At the hybrid DFT (HSE06) level, Zn2ZrMg (space group P4/mmm) shows a calculated band gap E_g of 0.00 eV.
According to HSE06+D3, a freestanding sheet of ordered In0.25Ga0.75Se0.75S0.25 (space group Pm) (2-layer-thick film) has a calculated band gap E_g of 2.42 eV.
According to optB88-vdW, IrAgCs2Cl6 (110) (space group Fm-3m) (film 10.7 angstroms in thickness) has a calculated band gap E_g of 0.00 eV.
At the HSEsol+SOC level, Ba5Cd6 (space group P-6m2) shows a calculated band gap E_g of 0.00 eV.
According to PBEsol+DMFT, PdNiCs2C4N4Br2 (space group I4/mmm) has a calculated band gap E_g of 2.50 eV.
According to RS-DDH, CsCO (space group I4/mmm) has a calculated band gap E_g of 4.75 eV.
At the PBEsol+D3(BJ) level, ordered HgSe0.5Te0.5 (space group Pmn21) shows a calculated band gap E_g of 0.00 eV.
According to HISS, GaAu2Sb (110) (space group I-42d) (film 11.2 angstroms in thickness) has a calculated band gap E_g of 0.00 eV.
According to hybrid DFT (HSE06), a (10-10)-oriented film of Al3Co2RhHf3 (slab thickness of about 12 Å, indexed in the ordered cell, Hf atoms nearest the surface replaced with Ti) has a calculated band gap E_g of 0.00 eV.
At the PBEsol+DMFT level, PtCo2 (100) (space group C2/m) (film 3.9 angstroms in thickness) shows a calculated band gap E_g of 0.00 eV.
According to DFT (r2SCAN), the (100) surface of HfGaAl (space group P4/nmm) (5.8 Å film) has a calculated band gap E_g of 0.00 eV.
At the hybrid DFT (HSE06) level, Ca2Sr3Ba4 (110) (space group C2/m) (film 12.5 angstroms in thickness) shows a calculated band gap E_g of 0.00 eV.